[rev-vdW-DF2] parallel-aligned BN homobilayer undergoing in-plane interlayer translation from Ab Bc to Ab Ca registry, at -2% biaxial strain, sites lettered from the bottom, anions in capitals (remark: not checked against measurements; sensitive to the choice of valence shells): interlayer binding energy per unit area = 20.53 meV Å⁻², activation energy for interlayer sliding = 3.83 meV per unit cell, interlayer sliding barrier per unit area = 0.731 meV Å⁻², critical shear stress for interlayer sliding = 256 MPa
[HSE06 (relaxed in HSE06)] oxygen vacancy in 2:3:1 amorphous In-Ga-Zn oxide (In:Ga:Zn cation ratio), mean over sites, Fermi level at the conduction band minimum, against ½O2 (remark: a learned potential made the glass; not checked against measurements; some of its traps are shallow in r2SCAN, and may ionise in a larger cell): E_f (q = 0) = 3.46 eV
[r2SCAN+rVV10] B1-phase AlN with Zn occupying 25% and Ti occupying 25% of cation sites, stress-free, one quasi-random Al24Zn12Ti12N48 cell: effective coordination of N atoms = 5.7, mean N bond length = 2.068 Å
[r2SCAN-D4//ωB97X-D3(BJ)] the gas-phase dissociative ionization e⁻ + AgCl(PH3) → AgCl + PH3⁺ + 2 e⁻ (remark: not checked against measurements): 0 K thermochemical limit for the reaction = 11.17 eV